r2SCAN predicts that LaPtCuAl5 (Imm2, #44) has a bandgap calculated with spin–orbit coupling (SOC) of 0.00 eV.

r2SCAN+rVV10 gives Sc4CI2Br3 (C2/m, #12) a bandgap calculated with spin–orbit coupling (SOC) of 0.00 eV.

r2SCAN+rVV10 predicts that SrLa2Bi2 (P4/mbm, #127) has a bandgap calculated with spin–orbit coupling (SOC) of 0.00 eV.

r2SCAN predicts that MoPd3Pt12 (P4/mmm, #123) has a bandgap calculated with spin–orbit coupling (SOC) of 0.00 eV.

r2SCAN gives TiNb2Ir (P42/mmc, #131) a bandgap calculated with spin–orbit coupling (SOC) of 0.00 eV.

r2SCAN gives MgIrAgZn (F-43m) a bandgap calculated with spin–orbit coupling (SOC) of 0.00 eV.

r2SCAN+rVV10 predicts that Yb3P2S8 (P-3m1, #164) has a bandgap calculated with spin–orbit coupling (SOC) of 0.00 eV.

r2SCAN predicts that Ag2Co2US6 (C2/m) has a bandgap calculated with spin–orbit coupling (SOC) of 0.00 eV.

HSE06 predicts that Sr2Ir3AuSb4 (P-4m2, #115) has a bandgap calculated with spin–orbit coupling (SOC) of 0.00 eV.

r2SCAN gives Hf4CuInC2 (P-6m2, #187) a bandgap calculated with spin–orbit coupling (SOC) of 0.00 eV.

HSE06 gives Mg2Ag7Sn2Sb (Cmmm, #65) a bandgap calculated with spin–orbit coupling (SOC) of 0.00 eV.

r2SCAN predicts that Sc2Hf2Zr3 (C2/m, #12) has a bandgap calculated with spin–orbit coupling (SOC) of 0.00 eV.

r2SCAN predicts that Ca4Pu3RuN8 (R-3m, #166) has a bandgap calculated with spin–orbit coupling (SOC) of 0.00 eV.

r2SCAN gives Ir2VTe6 (C2/m, #12) a bandgap calculated with spin–orbit coupling (SOC) of 0.00 eV.

r2SCAN+U predicts that Pu7O12 (R-3) has a bandgap calculated with spin–orbit coupling (SOC) of 0.00 eV.

HSE06 predicts that inverse perovskite Yb3SnO has a bandgap calculated with spin–orbit coupling (SOC) of 0.00 eV.

r2SCAN predicts that Ti6Ir7Ga16 (Fm-3m, #225) has a bandgap calculated with spin–orbit coupling (SOC) of 0.00 eV.

r2SCAN predicts that Sr4Sn5Si2 (P2/m, #10) has a bandgap calculated with spin–orbit coupling (SOC) of 0.00 eV.

r2SCAN predicts that SrMg4Au (Pmma, #51) has a bandgap calculated with spin–orbit coupling (SOC) of 0.00 eV.

HSE06 gives Y7C3OI6 (Pmma) a bandgap calculated with spin–orbit coupling (SOC) of 0.00 eV.

r2SCAN gives HfTiSbP (P63mc, #186) a bandgap calculated with spin–orbit coupling (SOC) of 0.00 eV.

r2SCAN gives Ta3Nb2Ru (Imma) a bandgap calculated with spin–orbit coupling (SOC) of 0.00 eV.

r2SCAN gives Cs2Pu2F7 (Cmmm, #65) a bandgap calculated with spin–orbit coupling (SOC) of 0.00 eV.

r2SCAN predicts that ThCr2Ge2 (I4/mmm) has a bandgap calculated with spin–orbit coupling (SOC) of 0.00 eV.